Simulation summary

With rVV10, we obtain for Al2BGaN4 (I-42m, No. 121) (-0.8% biaxial strain in the (100) plane) a harmonic average of the effective mass of holes over crystal directions of 0.611 m₀.

Calculations on antifluorite disodium telluride (at 6 GPa) with PBEsol (remark: doubtful) yield a harmonic average of the effective mass of holes over crystal directions of 0.595 m₀.

Calculations on rock-salt lithium chloride (Fm-3m, No. 225) (at 6 GPa) with r2SCAN yield a harmonic average of the effective mass of holes over crystal directions of 1.158 m₀.

Calculations on B3N2P (I-4m2) with LDA (remark: doubtful) yield a harmonic average of the effective mass of holes over crystal directions of 0.280 m₀.

Calculations on monoclinic zirconium(IV) oxide (P2_1/c, No. 14) with PBEsol (remark: doubtful) yield a harmonic average of the effective mass of holes over crystal directions of 2.684 m₀.

With PBEsol+SOC, we obtain for KPSn (P6_3mc, No. 186) a harmonic average of the effective mass of holes over crystal directions of 0.386 m₀.

Calculations on AlH3 (R-3c) (at 5 GPa) with PBEsol yield a harmonic average of the effective mass of holes over crystal directions of 0.915 m₀, a polycrystalline shear modulus in the Voigt-Reuss-Hill approximation of 58.04 GPa, a VRH-averaged elastic modulus E of 132.5 GPa, a c11 of 126.8 GPa and a c12 of 9.13 GPa.

Calculations on Au2S (digold sulfide) (Pn-3m, No. 224) with rSCAN yield a harmonic average of the effective mass of holes over crystal directions of 0.487 m₀.

With MS2, we obtain for BGaP2 (P3m1, No. 156) a harmonic average of the effective mass of holes over crystal directions of 0.331 m₀.

Calculations on Tl2SiF6 (thallium fluorosilicate) (Fm-3m, No. 225) (on the lattice of K2SiF6) with GLLB-SC yield a harmonic average of the effective mass of holes over crystal directions of 1.737 m₀.

With r2SCAN, we obtain for ZnO (zinc monoxide) (-1% biaxial strain in the (0001) plane) a harmonic average of the effective mass of holes over crystal directions of 0.567 m₀, an E(ε) − E(0) of 1.660 meV atom⁻¹ and a mean in-plane stress σ∥ (positive = tensile) of -2.159 GPa. Measurements on unstrained ZnO (P63mc) find a hole mass of 0.59 m_e (overall value).

Calculations on ordered Sn0.75Si0.25O2 (Immm, No. 71) with SCAN yield a harmonic average of the effective mass of holes over crystal directions of 1.402 m₀ and a ΔH_mix relative to SnO2 (P42/mnm) and SiO2 (P42/mnm) of 96.72 meV atom⁻¹.

Calculations on C (carbon) (Fd-3m, No. 227) (-1.6% biaxial strain in the (001) plane) with WC yield a harmonic average of the effective mass of holes over crystal directions of 0.338 m₀, an E(ε) − E(0) of 10.60 meV atom⁻¹ and a mean in-plane stress σ∥ (positive = tensile) of -19.05 GPa. In experiments on unstrained C (diamond, Fd-3m), the hole mass is 1.1 m_e (300 K).

With MS2, we obtain for AlBN2 (P-4m2, No. 115) (remark: doubtful) a harmonic average of the effective mass of holes over crystal directions of 0.709 m₀.

Calculations on CdCS3 (R-3c) with r2SCAN yield a harmonic average of the effective mass of holes over crystal directions of 0.941 m₀.

With PBEsol, we obtain for GaP (gallium monophosphide) (at 0.5 GPa) a harmonic average of the effective mass of holes over crystal directions of 0.208 m₀, a polycrystalline shear modulus in the Voigt-Reuss-Hill approximation of 53.30 GPa, a VRH-averaged elastic modulus E of 133.0 GPa, a c11 of 137.3 GPa and a c12 of 63.06 GPa. Measurements on GaP (F-43m) at ambient pressure find a shear modulus of 56.5 GPa and a Young's modulus of 139 GPa (polycrystal, 298 K). Measurements on GaP (zinc blende, F-43m) at ambient pressure find a C12 of 65.2 GPa. Measurements on GaP (zincblende, F-43m) find a C11 of 141.2 GPa (single crystal, 300 K, n-type, 1-8e16 cm-3). Measurements on GaP (zincblende, F-43m) at ambient pressure find a hole mass of 0.5 m_e (300 K).

With revPBE+D3(BJ), we obtain for ordered Ge0.5Si0.5C (P-4m2, No. 115) (+1% uniaxial strain along [001]) a harmonic average of the effective mass of holes over crystal directions of 0.425 m₀.

Calculations on vacancy-ordered double perovskite rubidium hexachlorostannate(IV) with PBEsol (remark: doubtful) yield a harmonic average of the effective mass of holes over crystal directions of 1.442 m₀.

With LDA, we obtain for BaS3 (barium trisulfide) (P-42_1m, No. 113) a harmonic average of the effective mass of holes over crystal directions of 0.727 m₀.

Calculations on cubic cadmium monosulfide (F-43m, No. 216) (at 4 GPa) with r2SCAN yield a harmonic average of the effective mass of holes over crystal directions of 0.348 m₀. In the lab, CdS (P63mc) at ambient pressure shows a hole mass of 0.8 m_e (density-of-states).

Calculations on MgO (Fm-3m) (+1.6% uniaxial strain along [001]) with PBE+D3 yield a harmonic average of the effective mass of holes over crystal directions of 0.868 m₀.

With AM05, we obtain for BaSb2O6 (barium metaantimonate) (P-31m, No. 162) (remark: doubtful) a harmonic average of the effective mass of holes over crystal directions of 3.149 m₀.

With LDA, we obtain for rock-salt NaBr (Fm-3m) (-1.5% biaxial strain in the (110) plane, other dimensions held) a harmonic average of the effective mass of holes over crystal directions of 0.995 m₀, an E(ε) − E(0) of 2.258 meV atom⁻¹ and a mean in-plane stress σ∥ (positive = tensile) of -1.017 GPa.

With PBE, we obtain for ordered Sc0.5Al0.5N (P3m1, No. 156) (-3% biaxial strain in the (0001) plane) a harmonic average of the effective mass of holes over crystal directions of 1.884 m₀, an E(ε) − E(0) of 18.36 meV atom⁻¹ and a mean in-plane stress σ∥ (positive = tensile) of -8.137 GPa.